According to r2SCAN+rVV10, MoO2Cl2 adsorbed on a full inhibitor layer of phenol (bound by phenol → C6H5O* + H*; 1.7 per nm²) on amorphous Si3N4 with 4.3 NH2 and 4.3 NH per nm² (1.16 nm² cell) (remark: not checked against measurements; one patch of a glass that a learned potential made; the slab has a lower form) has a molecular adsorption energy (negative if bound) of -1.35 eV. According to optB88-vdW//r2SCAN+rVV10, (1,3-cyclohexadiene)(p-cymene)ruthenium adsorbed on a full inhibitor layer of acetic acid (bound by AcOH + OH* → C2H3O2* + H2O; 3.4 per nm²) on amorphous SiO2 with 4.1 OH per nm² (1.45 nm² cell) (remark: not checked against measurements; one patch of a glass that a learned potential made; the slab has a lower form) has a molecular adsorption energy (negative if bound) of -1.16 eV.